DFT results

formula & system & functional & weight of Ru-centered 4d orbitals in the vertical-ionization hole orbital [%] & weight of C-centered 2p orbitals in the vertical-ionization hole orbital [%] & weight of O-centered 2p orbitals in the vertical-ionization hole orbital [%] & weight of Si-centered 3p orbitals in the vertical-ionization hole orbital [%] & RMS radius of the orbital vacated by vertical ionization [Å] \\
\hline
gaseous RuCp(SiH3)(CO)2 & name: dicarbonyl(cyclopentadienyl)(silyl)ruthenium & ωB97M-V//ωB97X-D3(BJ) & 38 & 36 & 12 & 8 & 2.0 \\